Calculated properties

## MgPbP2 in I-42d
GLLB-SC results
harmonic mean of the directional hole effective masses: 0.277 m_0

## BeCd$_2$S$_2$Te in No. 119
HSE06 results
formation enthalpy: -0.7 eV/atom